Calculated properties

[HSE06 hybrid DFT] NbPd9Ag2 (space group P4/mmm), Li substituting for Ag, 1 in 4: DOS within ~0.4 eV of EF = 0.509 states/eV per atom
[DFT-LDA] G-phase Al₁₆Ni₇Ti₆, point defect V_Ni× (site 1 of 2), 29-atom cell: DOS within ~0.4 eV of EF = 0.498 states/eV per atom
[GAM] A15 SnTa₃: DOS within ~0.4 eV of EF = 0.958 states/eV per atom
[HSE06 hybrid DFT] Hf-Pd-Cu-Ga compound HfPdCuGa (space group F4̄3m, No. 216): DOS within ~0.4 eV of EF = 0.272 states/eV per atom
[r²SCAN+rVV10] Nb-W-Fe compound Nb₁₄WFe (space group P4/mmm, No. 123), point defect V_Nb× (site 4 of 5), 32-atom cell: DOS within ~0.4 eV of EF = 1.049 states/eV per atom, spin polarization ratio near the Fermi energy = -5.73 %, largest single-site spin moment (m_max) = 2.494 Bohr magnetons
[r²SCAN+SOC] La2Au3Cu (space group Pmm2), neutral La-on-Au antisite (next to 3 Au), 24-atom cell: DOS within ~0.4 eV of EF = 0.705 states/eV per atom
[r2SCAN meta-GGA] Hf-Ru-In compound HfRu₂In (space group P4/mmm, No. 123): DOS within ~0.4 eV of EF = 0.628 states/eV per atom
[HSE06 hybrid DFT] VHfS₂Se₂, point defect Vac_Hf× in a sheet, 36-atom cell: DOS within ~0.4 eV of EF = 0.152 states/eV per atom, spin polarization ratio near the Fermi energy = 28.20 %, total spin moment per cell = 2.842 Bohr magnetons, largest single-site spin moment (m_max) = 1.212 Bohr magnetons
[HSE06 hybrid DFT] cementite (Fe3C) (space group Pnma): DOS within ~0.4 eV of EF = 0.369 states/eV per atom, spin polarization ratio near the Fermi energy = -22.98 %, largest single-site spin moment (m_max) = 3.017 Bohr magnetons
[HSE06 hybrid DFT] barium zirconium chromium oxide (Ba₃ZrCr₂O₉) (space group P3̄m1, No. 164): DOS within ~0.4 eV of EF = 0.013 states/eV per atom, largest single-site spin moment (m_max) = 1.827 Bohr magnetons
[DFT (PBEsol)] titanium tantalum germanide (TiTaGe) (space group I4/mmm, No. 139), point defect V_Ta×, 30-atom cell: DOS within ~0.4 eV of EF = 0.692 states/eV per atom
[MS-B86bl] Sc3Ru2Cu (space group P4/mmm): DOS within ~0.4 eV of EF = 0.524 states/eV per atom
[DFT (PBEsol)] Mg4Zn3 (space group P6/mmm), Ag substituting for Mg (14-fold site), 1 in 24: DOS within ~0.4 eV of EF = 0.321 states/eV per atom
[HSE06 hybrid DFT] palladium tin phosphide (Pd₂SnP) (space group Pnma, No. 62): DOS within ~0.4 eV of EF = 0.220 states/eV per atom
[DFT-LDA] barium zinc germanide (Ba₃Zn₄Ge₂) (space group C2/m, No. 12): DOS within ~0.4 eV of EF = 0.620 states/eV per atom
[r2SCAN meta-GGA] iron gallium germanide (Fe₄GaGe₃) (space group R3, No. 146), point defect V_Fe× (next to 6 Fe, 2 Ga and 5 Ge), 32-atom cell: DOS within ~0.4 eV of EF = 0.540 states/eV per atom, spin polarization ratio near the Fermi energy = -33.04 %, total spin moment per cell = 29.01 Bohr magnetons, largest single-site spin moment (m_max) = 2.435 Bohr magnetons